Calculated properties

- Cu4NiO5 (C2/m): DFT-r2SCAN E_form -0.73 eV/atom
- Co2FeSe4 (C2/m): r²SCAN+rVV10 E_form -0.32 eV/atom
- Ba2CrOsO6 (P-3m1): r²SCAN+U E_form -2.39 eV/atom
- MnTi2Cl6 (P-3m1): r²SCAN+U+rVV10 E_form -1.80 eV/atom